GGA-PBEsol run on Co1 Fe2 Ni1 [Pmmm, orthorhombic] finished: lattice parameter a = 2.481 Å, cell parameter along the b axis = 3.478 Å, lattice parameter c = 4.997 Å, density = 8.831 g cm⁻³, nearest-neighbor distance averaged over all atoms = 2.473 Å
GGA-PBE run on Fe1 Si3 Y2 [P6₃/mmc, hexagonal] finished: lattice parameter a = 8.057 Å, lattice parameter c = 7.918 Å
GGA-PBE run on S10 Ta3 V1 [P4mm, tetragonal] finished: lattice parameter a = 6.414 Å, lattice parameter c = 11.34 Å, density = 3.254 g cm⁻³, nearest-neighbor distance averaged over all atoms = 2.294 Å, shortest Ta nearest-neighbour distance = 2.231 Å, maximum first-shell bond length around tantalum = 2.364 Å
GGA-PBE run on Mg1 S2 Te1 Zn2 [Imm2, orthorhombic] finished: lattice parameter a = 4.069 Å, cell parameter along the b axis = 4.118 Å, lattice parameter c = 17.32 Å, density = 3.968 g cm⁻³, nearest-neighbor distance averaged over all atoms = 2.453 Å
PBE+U run on Y2CoO4 [Cmce] finished: lattice parameter a = 5.312 Å, cell parameter along the b axis = 11.72 Å, lattice parameter c = 5.661 Å
GGA-PBE run on Ru4Ir [P-3m1] finished: lattice parameter a = 2.728 Å, lattice parameter c = 21.59 Å, density = 14.24 g cm⁻³, nearest-neighbor distance averaged over all atoms = 2.658 Å, shortest Ir nearest-neighbour distance = 2.686 Å, maximum first-shell bond length around iridium = 2.759 Å
GGA-PBEsol run on ordered Hf₀.₂₅Ti₀.₇₅ [Imm2, orthorhombic] finished: lattice parameter a = 2.991 Å, cell parameter along the b axis = 9.393 Å, lattice parameter c = 5.129 Å, density = 7.424 g cm⁻³, nearest-neighbor distance averaged over all atoms = 2.886 Å, shortest Ti nearest-neighbour distance = 2.879 Å
GGA-PBE run on C2 Hf1 N2 Zr3 [Cm, monoclinic], +0.75% biaxial strain parallel to (100) finished: lattice parameter a = 10.85 Å, cell parameter along the b axis = 3.305 Å, lattice parameter c = 5.725 Å, density = 8.288 g cm⁻³, nearest-neighbor distance averaged over all atoms = 2.314 Å, shortest Zr nearest-neighbour distance = 2.317 Å
r²SCAN run on ordered Ge₀.₅Si₄.₅C₂ [Cm, monoclinic], +1.5% biaxial strain parallel to (100) finished: lattice parameter a = 14.96 Å, cell parameter along the b axis = 3.444 Å, lattice parameter c = 8.584 Å, density = 3.048 g cm⁻³, nearest-neighbor distance averaged over all atoms = 1.975 Å, shortest C nearest-neighbour distance = 1.906 Å
GGA-PBEsol run on As2 Mg1 Sn1 [R3m, rhombohedral], +0.75% axial strain in the [112̄0] direction finished: lattice parameter a = 4.286 Å, lattice parameter c = 20.74 Å, density = 4.398 g cm⁻³, nearest-neighbor distance averaged over all atoms = 2.583 Å, shortest Mg nearest-neighbour distance = 2.538 Å, maximum first-shell bond length around magnesium = 2.715 Å
DFT-LDA run on MnTiO4 [Cmmm], +2.4% biaxial strain in the (100) plane finished: lattice parameter a = 6.222 Å, cell parameter along the b axis = 6.485 Å, lattice parameter c = 2.933 Å, density = 4.681 g cm⁻³, nearest-neighbor distance averaged over all atoms = 1.890 Å, shortest O nearest-neighbour distance = 1.870 Å
PBE+U run on Ba2 La1 Mn3 O7 [Pmmm, orthorhombic] finished: lattice parameter a = 4.007 Å, cell parameter along the b axis = 4.138 Å, lattice parameter c = 11.97 Å
GGA-PBE run on ordered Sr₀.₅Ca₀.₅O [R3̄m, rhombohedral], at a pressure of 4 GPa finished: lattice parameter a = 3.497 Å, lattice parameter c = 17.18 Å, density = 4.372 g cm⁻³, nearest-neighbor distance averaged over all atoms = 2.452 Å, shortest Sr nearest-neighbour distance = 2.524 Å, maximum first-shell bond length around strontium = 2.524 Å
GGA-PBEsol run on ordered Sn₀.₅Ge₀.₅O₂ [I4₁md, tetragonal], +1.5% biaxial strain parallel to (001) finished: lattice parameter a = 6.625 Å, lattice parameter c = 6.051 Å, density = 6.385 g cm⁻³, nearest-neighbor distance averaged over all atoms = 1.916 Å, shortest Sn nearest-neighbour distance = 2.048 Å, maximum first-shell bond length around tin = 2.063 Å
GGA-PBEsol run on Ag3 Cu3 In2 [Pmm2, orthorhombic], +1% axial strain in the [100] direction finished: lattice parameter a = 2.941 Å, cell parameter along the b axis = 8.623 Å, lattice parameter c = 5.191 Å, density = 9.382 g cm⁻³, nearest-neighbor distance averaged over all atoms = 2.677 Å, shortest Ag nearest-neighbour distance = 2.614 Å
PBE+D3(BJ) run on Pt3 S1 Se7 Ti1 [P3m1, trigonal] finished: lattice parameter a = 3.698 Å, lattice parameter c = 20.40 Å, density = 8.373 g cm⁻³, nearest-neighbor distance averaged over all atoms = 2.511 Å, shortest Ti nearest-neighbour distance = 2.471 Å, maximum first-shell bond length around titanium = 2.615 Å
GGA-PBE run on PbHfO2S [P4/mmm] finished: lattice parameter a = 4.136 Å, lattice parameter c = 5.206 Å, density = 8.385 g cm⁻³, nearest-neighbor distance averaged over all atoms = 2.346 Å, shortest S nearest-neighbour distance = 2.603 Å, maximum first-shell bond length around sulfur = 2.925 Å
GGA-PBEsol run on gallium monotelluride, isolated sheet, uniaxial strain εyy = +2%, y in-plane and ⊥ shortest lattice vector finished: lattice parameter a = 4.091 Å, cell parameter along the b axis = 23.82 Å, nearest-neighbor distance averaged over all atoms = 2.545 Å, thickness t measured between outermost atomic centres = 5.355 Å, shortest Ga nearest-neighbour distance = 2.418 Å, maximum first-shell bond length around gallium = 2.691 Å
GGA-PBEsol run on ordered NbAs₀.₂₅P₀.₇₅ [C2, monoclinic], +1% axial strain in the [010] direction finished: lattice parameter a = 4.725 Å, cell parameter along the b axis = 11.47 Å, lattice parameter c = 4.725 Å, density = 6.995 g cm⁻³, nearest-neighbor distance averaged over all atoms = 2.529 Å, shortest Nb nearest-neighbour distance = 2.514 Å
GGA-PBE run on rutile germanium(IV) oxide, +2.25% biaxial strain parallel to (001) finished: lattice parameter a = 4.587 Å, lattice parameter c = 2.872 Å, density = 5.750 g cm⁻³, nearest-neighbor distance averaged over all atoms = 1.895 Å, shortest Ge nearest-neighbour distance = 1.895 Å, maximum first-shell bond length around germanium = 2.007 Å; vs expt.: unstrained GeO2 (rutile, P42/mnm): a = 4.394, c = 2.852 Å; unstrained GeO2 (tetragonal, P42/mnm): density 6.3 g/cm³
GGA-PBE run on Hf1 Mn1 V1 [Imma, orthorhombic], -1% axial strain in the [001] direction finished: lattice parameter a = 5.050 Å, cell parameter along the b axis = 5.157 Å, lattice parameter c = 6.984 Å, density = 10.38 g cm⁻³, nearest-neighbor distance averaged over all atoms = 2.636 Å, shortest Hf nearest-neighbour distance = 2.885 Å
GGA-PBE run on Co3ZnSi5 [P3m1] finished: lattice parameter a = 3.787 Å, lattice parameter c = 9.585 Å, density = 5.336 g cm⁻³, nearest-neighbor distance averaged over all atoms = 2.314 Å, shortest Zn nearest-neighbour distance = 2.398 Å, maximum first-shell bond length around zinc = 2.834 Å
r²SCAN run on ordered Hf₀.₂₅Zr₀.₇₅O₂ [C2/m, monoclinic], at a pressure of 4 GPa finished: lattice parameter a = 11.85 Å, cell parameter along the b axis = 3.572 Å, lattice parameter c = 6.188 Å, density = 7.470 g cm⁻³, nearest-neighbor distance averaged over all atoms = 2.178 Å, shortest Hf nearest-neighbour distance = 2.169 Å
DFT-LDA run on Cl2 I1 K3 [P6̄m2, hexagonal], at a pressure of 4 GPa finished: lattice parameter a = 4.086 Å, lattice parameter c = 11.48 Å, density = 3.152 g cm⁻³, nearest-neighbor distance averaged over all atoms = 2.990 Å, shortest I nearest-neighbour distance = 3.218 Å, maximum first-shell bond length around iodine = 3.218 Å
PBE+D3(BJ) run on t-elemental selenium, at a pressure of 0.5 GPa finished: lattice parameter a = 4.016 Å, lattice parameter c = 5.142 Å, density = 5.477 g cm⁻³, nearest-neighbor distance averaged over all atoms = 2.449 Å, shortest Se nearest-neighbour distance = 2.449 Å, maximum first-shell bond length around selenium = 2.449 Å; vs expt.: Se (grey, P3121) at ambient pressure: density 4.8 g/cm³ (298 K); Se (hexagonal, P3121) at ambient pressure: a = 4.366, c = 4.959 Å (298 K)
GGA-PBEsol run on ordered W₀.₆Mo₀.₄Si₂ [Fmmm, orthorhombic], +4.5% axial strain in the [100] direction finished: lattice parameter a = 4.729 Å, cell parameter along the b axis = 7.774 Å, lattice parameter c = 22.52 Å, density = 8.218 g cm⁻³, nearest-neighbor distance averaged over all atoms = 2.573 Å, shortest Mo nearest-neighbour distance = 2.583 Å
GGA-PBE run on In3 N7 Sc4 [R3̄m, rhombohedral] finished: lattice parameter a = 3.259 Å, lattice parameter c = 55.30 Å, density = 6.094 g cm⁻³, nearest-neighbor distance averaged over all atoms = 2.281 Å, shortest In nearest-neighbour distance = 2.330 Å, maximum first-shell bond length around indium = 2.336 Å
DFT-LDA run on Co1 Fe1 Ni1 [Imm2, orthorhombic], +1.5% axial strain in the [010] direction finished: lattice parameter a = 2.382 Å, cell parameter along the b axis = 3.533 Å, lattice parameter c = 7.278 Å, density = 9.405 g cm⁻³, nearest-neighbor distance averaged over all atoms = 2.382 Å, shortest Co nearest-neighbour distance = 2.382 Å
GGA-PBE run on Ga16 Ir1 Ni6 Pr6 [Fm3̄m, cubic] finished: lattice parameter a = 12.76 Å
GGA-PBE run on B2 Fe1 Ni1 [Pmn2₁, orthorhombic] finished: lattice parameter a = 3.073 Å, cell parameter along the b axis = 5.201 Å, lattice parameter c = 3.963 Å, density = 7.140 g cm⁻³, nearest-neighbor distance averaged over all atoms = 1.967 Å, shortest Fe nearest-neighbour distance = 2.040 Å
GGA-PBE run on hexagonal Mg₂Ni [P6₂22, hexagonal] finished: lattice parameter a = 5.198 Å, lattice parameter c = 13.20 Å, density = 3.462 g cm⁻³, nearest-neighbor distance averaged over all atoms = 2.645 Å, shortest Mg nearest-neighbour distance = 2.651 Å, maximum first-shell bond length around magnesium = 3.387 Å; vs expt.: a = 5.19, c = 13.22 Å (hexagonal), density 3.46 g/cm³ (Mg2Ni type)
GGA-PBEsol run on Ta2TiVC4 [P2/m] finished: lattice parameter a = 5.279 Å, cell parameter along the b axis = 3.072 Å, lattice parameter c = 5.320 Å, density = 10.39 g cm⁻³, nearest-neighbor distance averaged over all atoms = 2.149 Å, conventional unit cell angle β = 109.6 degrees